DFT results

CuAl2 (I4/mcm), B trapped at a vacancy of Al, B next to 4 Al and 4 Cu, including the vacancy's formation, B taken from B2H6 with release of H2, removed Al referred to the pure element
functional: DFT-r2SCAN
remark: not checked against measurements
E_sol (no ZPE): 2.04 eV
dissolution energy including zero-point vibrational energy: 1.67 eV

clean rutile TiO₂(110) surface, etch step CH3Cl(g) → CH3 (on 1 O) + Cl (on 1 Ti) (CH3Cl breaking its C-Cl bond), lateral cell area of 1.15 nm²
functional: ωB97M-V//r²SCAN+rVV10
remark: not checked against measurements; sensitive to the slab's thickness
ΔE‡ relative to the adsorbed state: 1.91 eV
ETS − E_separated reactants: 1.20 eV
barrier height for the reverse reaction: 2.60 eV
maximum energy climb along the reaction path, from any state to a later one: 1.91 eV